Computed values

DFT (r2SCAN) gives the Σ3 symmetric tilt grain boundary in fcc Ir with boundary plane (112) and tilt axis [1-10] (pulled along its normal at 0 K with the lateral lattice held, 32-site bicrystal 2.7 Å across at its narrowest with boundaries 13 Å apart) (remark: not checked against measurements) a fractional change in ideal strength under tension relative to the perfect lattice pulled identically in its smallest cell of -28.0 %.